Calculated properties

Q: What does r²SCAN give for an O atom (bonded to 3 In; to 4 In without the defect; 3.54 Å from the defect) at interstitial H (charge +1; as a hydroxyl; nearest metals In at 2.8 Å, Zn at 2.9 Å, In at 3.0 Å, Zn at 3.0 Å and In at 3.1 Å) in a-InGaZnO₄ at a low density of 5.24 g/cm³ (remark: such values missed their lab check; a learned potential made the glass; includes a lasting rearrangement of the glass)?
A: The quadrupole coupling C_Q of ¹⁷O is 4.49 MHz and the field-gradient asymmetry η is 0.45.

Task: estimate the r²SCAN result for an O atom (bonded to 3 In and 1 Zn; 3.65 Å from the defect) at interstitial H (charge -1; as a hydroxyl; nearest metals Zn at 2.3 Å, In at 2.5 Å, In at 2.6 Å, In at 2.8 Å and In at 2.8 Å) in amorphous In-Zn-O with In:Zn = 1:1 (remark: such values missed their lab check; a learned potential made the glass; metals trap two of the electrons, and in HSE06 such forms are almost never as stable as charge +1; includes a lasting rearrangement of the glass).
Answer: quadrupole coupling C_Q of ¹⁷O -1.02 MHz and field-gradient asymmetry η 0.26

Task: estimate the LAK on r²SCAN geometries result for an O atom (bonded to 1 In and 2 Ga; 3.25 Å from the defect) at an O vacancy (charge 0; the missing O was bonded to 2 In and 1 Ga; nearest metals Ga at 1.6 Å, In at 1.7 Å, In at 2.2 Å, Zn at 3.8 Å and In at 3.9 Å) in amorphous InGaZnO_x (In/Ga/Zn molar ratio 2/1/1) (remark: such values missed their lab check; a learned potential made the glass).
Answer: quadrupole coupling C_Q of ¹⁷O 4.22 MHz

Q: What does HSE06 on r²SCAN geometries give for an O atom (bonded to 2 Ga and 1 Zn; 2.74 Å from the defect) at an O vacancy (charge +2; the missing O was bonded to 2 In and 1 Ga; nearest metals Ga at 2.0 Å, In at 2.0 Å, In at 2.9 Å, In at 3.4 Å and Ga at 3.5 Å) in amorphous InGaZnO_x (In/Ga/Zn molar ratio 1/2/1) (remark: such values missed their lab check; a learned potential made the glass; includes a lasting rearrangement of the glass)?
A: The quadrupole coupling C_Q of ¹⁷O is 4.80 MHz.

Task: estimate the LAK on r²SCAN geometries result for an O atom (bonded to 3 In and 1 Ga at 1.96 to 2.42 Å) in amorphous In-Ga-O with In:Ga = 2:1 (quenched, defect-free, sample ID 2) (remark: such values missed their lab check; a learned potential made the glass).
Answer: quadrupole coupling C_Q of ¹⁷O 3.41 MHz

Q: What does LAK on r²SCAN geometries give for an O atom (bonded to 2 In and 2 Zn; 2.39 Å from the defect) at interstitial H (charge -1; as H on metal; nearest metals Zn at 1.6 Å, In at 2.0 Å, Zn at 2.3 Å, Zn at 2.8 Å and In at 3.3 Å) in amorphous In-Zn-O with In:Zn = 1:2 (remark: such values missed their lab check; a learned potential made the glass; usually not the lowest form at this charge)?
A: The quadrupole coupling C_Q of ¹⁷O is 2.58 MHz.

Q: What does HSE06 on r²SCAN geometries give for an O atom (bonded to 2 In, 1 Ga and 1 Zn; 3.89 Å from the defect) at an O vacancy (charge 0; the missing O was bonded to 2 In and 2 Zn; nearest metals In at 2.0 Å, In at 2.2 Å, Zn at 2.6 Å, Zn at 3.1 Å and In at 3.7 Å) in amorphous InGaZnO_x (In/Ga/Zn molar ratio 2/1/2) (remark: such values missed their lab check; a learned potential made the glass; it may ionize in a larger cell)?
A: The quadrupole coupling C_Q of ¹⁷O is 1.35 MHz.

Q: What does r²SCAN give for an O atom (bonded to 3 Ga; 2.59 Å from the defect) at an O vacancy holding one H (charge +1; as H on metal; the missing O was bonded to 3 Ga; nearest metals Ga at 1.9 Å, Ga at 2.1 Å, Ga at 2.3 Å, In at 3.0 Å and Ga at 3.4 Å) in amorphous In-Ga-O with In:Ga = 1:5 (remark: such values missed their lab check; a learned potential made the glass)?
A: The quadrupole coupling C_Q of ¹⁷O is 6.22 MHz and the field-gradient asymmetry η is 0.60.

Q: What does r²SCAN give for an O atom (bonded to 3 Ga; 3.38 Å from the defect) at an O vacancy holding two H (charge +2; as one H on metal and a hydroxyl; the missing O was bonded to 3 Ga; nearest metals Ga at 1.8 Å, Ga at 1.9 Å, Ga at 2.4 Å, Ga at 3.1 Å and Ga at 3.5 Å) in amorphous Ga2O3 (remark: such values missed their lab check; a learned potential made the glass)?
A: The quadrupole coupling C_Q of ¹⁷O is 6.12 MHz and the field-gradient asymmetry η is 0.42.

Task: estimate the HSE06 on r²SCAN geometries result for an O atom (bonded to 2 In, 1 Ga and 1 Zn; 2.81 Å from the defect) at interstitial H (charge -1; as H on metal; nearest metals Ga at 1.6 Å, Zn at 1.9 Å, Zn at 2.3 Å, In at 3.0 Å and Zn at 3.2 Å) in amorphous InGaZnO_x (In/Ga/Zn molar ratio 1/1/2) (remark: such values missed their lab check; a learned potential made the glass; usually not the lowest form at this charge; includes a lasting rearrangement of the glass).
Answer: quadrupole coupling C_Q of ¹⁷O -2.17 MHz

Task: estimate the HSE06 on r²SCAN geometries result for an O atom (bonded to 2 In and 1 Zn at 2.03 to 2.24 Å) in amorphous InGaZnO_x (In/Ga/Zn molar ratio 3/1/2) (quenched, defect-free, sample ID 2) (remark: such values missed their lab check; a learned potential made the glass).
Answer: quadrupole coupling C_Q of ¹⁷O -2.71 MHz

Task: estimate the HSE06 on r²SCAN geometries result for an O atom (bonded to 2 In and 2 Ga; 2.68 Å from the defect) at interstitial H (charge -1; as H on metal; nearest metals In at 1.8 Å, Ga at 2.3 Å, Ga at 2.9 Å, In at 3.0 Å and Ga at 3.2 Å) in amorphous In-Ga-O with In:Ga = 1:1 (remark: such values missed their lab check; a learned potential made the glass; usually not the lowest form at this charge).
Answer: quadrupole coupling C_Q of ¹⁷O 3.34 MHz

Task: estimate the LAK on r²SCAN geometries result for an O atom (bonded to 1 In and 2 Ga; 3.53 Å from the defect) at an O vacancy (charge 0; the missing O was bonded to 1 In, 1 Ga and 1 Zn; nearest metals Ga at 1.4 Å, Zn at 1.6 Å, In at 2.4 Å, Ga at 3.1 Å and In at 3.4 Å) in amorphous InGaZnO_x (In/Ga/Zn molar ratio 1/3/2) (remark: such values missed their lab check; a learned potential made the glass).
Answer: quadrupole coupling C_Q of ¹⁷O 4.55 MHz

Q: What does LAK on r²SCAN geometries give for an O atom (bonded to 3 In and 1 Zn; 3.23 Å from the defect) at an O vacancy (charge +2; the missing O was bonded to 3 In and 1 Zn; nearest metals Zn at 2.1 Å, In at 2.5 Å, In at 2.8 Å, In at 2.9 Å and Zn at 3.2 Å) in amorphous In-Ga-Zn oxide (In:Ga:Zn = 5:1:3) (remark: such values missed their lab check; a learned potential made the glass; includes a lasting rearrangement of the glass)?
A: The quadrupole coupling C_Q of ¹⁷O is -2.26 MHz.

Task: estimate the LAK on r²SCAN geometries result for an O atom (bonded to 2 Ga and 1 Zn; 3.04 Å from the defect) at an O vacancy holding one H (charge -1; as H on metal; the missing O was bonded to 1 Ga and 2 Zn; nearest metals Zn at 1.6 Å, Zn at 1.7 Å, Zn at 2.1 Å, Zn at 2.2 Å and Zn at 3.3 Å) in amorphous InGaZnO_x (In/Ga/Zn molar ratio 1/1/4) (remark: such values missed their lab check; a learned potential made the glass; it may ionize in a larger cell; metals trap two of the electrons, and in HSE06 such forms are almost never as stable as charge +1; includes a lasting rearrangement of the glass).
Answer: quadrupole coupling C_Q of ¹⁷O 4.17 MHz